First-principles data

1. AlN, Ca replacing Al adjacent to Ca replacing Al, charge -1, spin 1/2, about Cs symmetry, nucleus: Al with 4 N at 1.84 to 1.91 Å, 2.99 Å from the atom with the most spin: HSE06 hybrid DFT ²⁷Al CQ -4.03 MHz, asymmetry parameter of the electric-field-gradient (EFG) tensor 0.09, integrated spin magnetization in the atom's Voronoi volume -0.001 electrons, p contribution to the site's PAW-sphere spin magnetisation -0.001 electrons